formula; symmetry; system; theory; result
HfCo₂Al₅; I4/mmm; (100)-oriented surface, film 7.9 angstroms in thickness; DFT-r2SCAN; "average distance from each atom to its closest neighbor 2.468 Å; film thickness t from the outermost nuclear positions 6.028 Å; shortest interatomic distance 2.317 Å"
Fr2NaAlCl6; Fm-3m; (110) surface, 10.9 Å film; DFT-HSE06; "average distance from each atom to its closest neighbor 2.628 Å; film thickness t from the outermost nuclear positions 10.58 Å; shortest interatomic distance 2.231 Å"
KScSe₂; -; (112̄0)-oriented slab, around 14 Å in thickness, indices relative to the ordered structure's axes, outermost K exchanged for Ag; DFT-PBEsol; "average distance from each atom to its closest neighbor 2.737 Å; out-of-plane distance between the outermost atoms 11.76 Å; substituent–host NN distance in the slab 2.811 Å"
BSe; R3m; atomically thin sheet, 4 layers thick; HSE06+D3; "average distance from each atom to its closest neighbor 1.893 Å; out-of-plane distance between the outermost atoms 25.58 Å; mean interlayer spacing ⟨d⟩ 7.340 Å"
Hf₂ZrN; Cmmm; (100)-oriented surface, film 4.8 angstroms in thickness; DFT-r2SCAN; "average distance from each atom to its closest neighbor 2.244 Å; film thickness t from the outermost nuclear positions 2.844 Å; shortest interatomic distance 2.193 Å"
Ta₄Nb₅; I4/mmm; (100)-oriented surface, film 14.7 angstroms in thickness; DFT-r2SCAN; "average distance from each atom to its closest neighbor 2.791 Å; film thickness t from the outermost nuclear positions 12.87 Å; shortest interatomic distance 2.717 Å"
Ca₂Pd₂Ga; C2/c; (100)-oriented surface, film 19.1 angstroms in thickness; DFT-r2SCAN; "average distance from each atom to its closest neighbor 2.704 Å; film thickness t from the outermost nuclear positions 17.54 Å; shortest interatomic distance 2.485 Å"
CoCl3; C2/m; sheet, 2 layers; r²SCAN+rVV10; "average distance from each atom to its closest neighbor 2.238 Å; out-of-plane distance between the outermost atoms 8.195 Å; mean interlayer spacing ⟨d⟩ 5.663 Å"
Ca₃Pd₄Sn₂; C2/m; (010)-oriented surface, film 9.0 angstroms in thickness; DFT-r2SCAN; "average distance from each atom to its closest neighbor 2.757 Å; film thickness t from the outermost nuclear positions 7.022 Å; shortest interatomic distance 2.604 Å"
Sr3Ga4; Immm; (010) surface, 11.8 Å film; DFT-r2SCAN; "average distance from each atom to its closest neighbor 2.849 Å; film thickness t from the outermost nuclear positions 9.430 Å; shortest interatomic distance 2.455 Å"
Co₂Pt₂NiAl; P4mm; (110)-oriented surface, film 3.8 angstroms in thickness; DFT-r2SCAN; "average distance from each atom to its closest neighbor 2.496 Å; film thickness t from the outermost nuclear positions 2.244 Å; shortest interatomic distance 2.402 Å"